Simulation summary

At the HSE06 ΔSCF on r²SCAN+rVV10 geometries level, a Hf atom (bonded to 4 Cl, and to 2 O of the surface) of intact adsorbed HfCl4 on amorphous SiO2 slab with 2.1 –OSiMe3/nm² and 2.1 OH/nm² on its surface (coverage 0.69 per nm²) (remark: its lab check passed, but had no case like this; one small patch, and a learned potential made the glass; the surface is metastable, as it has a lower form; its calibration, in a metal, may not carry over; less sure for a transition metal in a compound) shows a Hf 4f7/2 binding energy (referenced to the vacuum level of the adsorbate-free surface, calibrated to one measured line) of 22.17 eV.
At the r²SCAN ΔSCF on r²SCAN+rVV10 geometries level, a surface Hf atom (bonded to 3 O and 4 F, and to O of the adsorbate; 2.2 Å below the adsorbate-free surface's top heavy atom) beside intact adsorbed dicobalt hexacarbonyl tert-butylacetylene on fluorinated monoclinic HfO2(-111), with 18.3 F per nm² (coverage 0.76 per nm²) (remark: its lab check passed, but had no case like this; the surface is metastable, as it has a lower form; its calibration, in a metal, may not carry over; a bond of the surface opens; less sure, as electrons probably drifted into a level that the hole pulls down; less sure for a transition metal in a compound) shows a Hf 4f7/2 binding energy (referenced to the vacuum level of the adsorbate-free surface, calibrated to one measured line) of 24.67 eV.
At the RPBE ΔSCF on r²SCAN+rVV10 geometries level, a Hf atom (bonded to 4 I, and to Co and 3 Si of the surface) of intact adsorbed HfI4 on bare CoSi2(111), ending in a Si-Co-Si trilayer (coverage 0.91 per nm²) (remark: its lab check passed, but had no case like this; its calibration, in a metal, may not carry over; at best metastable, as a reacted form is lower; less sure for a transition metal in a compound) shows a BE(Hf 4f7/2) relative to the Fermi edge with single-line experimental calibration of 15.71 eV.
At the HSE06 ΔSCF on r²SCAN+rVV10 geometries level, a Hf atom (in C6H18HfN3; bonded to 3 N, and to 2 O of the surface) of the adsorbed product of the step O-H* + Hf(NMe2)4 → O-Hf(NMe2)3* + HNMe2 on hydroxylated wurtzite ZnO(10-10), with 3.0 terminal OH, 3.0 bridging OH and 3.0 H2O per nm² (coverage 0.75 per nm²) (remark: its lab check passed, but had no case like this; its calibration, in a metal, may not carry over; the product may have lower forms; less sure for a transition metal in a compound) shows a Hf 4f7/2 binding energy (referenced to the vacuum level of the adsorbate-free surface, calibrated to one measured line) of 19.96 eV.
According to HSE06 ΔSCF on r²SCAN+rVV10 geometries, a Hf atom (in a molecule with no bond to the surface; bonded to 4 N) of intact adsorbed Hf(NEt2)4 on hydroxylated α-Al2O3(0001), with 15.3 bridging OH per nm² (coverage 0.73 per nm²) (remark: its lab check passed, but had no case like this; its calibration, in a metal, may not carry over; less sure for a transition metal in a compound) has a Hf 4f7/2 binding energy (referenced to the vacuum level of the adsorbate-free surface, calibrated to one measured line) of 19.57 eV.
According to r²SCAN ΔSCF on r²SCAN+rVV10 geometries, a Hf atom (in C11H24HfN3, which has no bond to the surface; bonded to 3 N and 5 C) of reacted HfCp(NMe2)3 (turned into C11H24HfN3 (with H from the slab, with no bond to the surface)) on TiN(111) with a mixed O/OH termination (O:OH = 2:1) filling all sites of the next N layer (coverage 0.62 per nm²) (remark: its lab check passed, but had no case like this; an idealized termination; its calibration, in a metal, may not carry over; other products may be lower; a charge-transfer final state, so the main line may lie higher; less sure for a transition metal in a compound) has a BE(Hf 4f7/2) relative to the Fermi edge with single-line experimental calibration of 16.65 eV.